Calculated properties

LDA run on VFeP2S6 (space group C2), +2% biaxial strain in the (001) plane, other dimensions held finished: maximum spin magnetic moment on a single atom = 3.017 Bohr magnetons
PBE+U run on tetragonal LiBiCrO₄ (space group P4₃22, #95) finished: maximum spin magnetic moment on a single atom = 2.030 Bohr magnetons